r²SCAN+rVV10 with HSE06 band edges run on C2/c Nb2O5(100) on R-3 MgTiO3(01-12) finished: E_v(Nb₂O₅) - E_v(MgTiO₃) = 0.431 eV, E_c(Nb₂O₅) - E_c(MgTiO₃) = -0.728 eV
r²SCAN+rVV10 with HSE06 band edges run on Pnma PrScO3(001) on Fm-3m Rb2O(110) (remark: 4f levels left out) finished: E_v(PrScO₃) - E_v(Rb₂O) = -1.18 eV, E_c(PrScO₃) - E_c(Rb₂O) = 2.14 eV